First-principles data

According to PBE, the (11-20) surface of HfWVC3 (space group P3m1) (7.8 Å film) has a density of electronic states g(E) within roughly 0.2 eV on either side of the Fermi level of 0.447 states/eV per atom.